First-principles data

Crystal & Symmetry & Theory & Volume [Å³ per atom] \\
\hline
ordered Mg$_{0.25}$Cd$_{0.75}$Se & P3m1, #156 & WC & 28.0 \\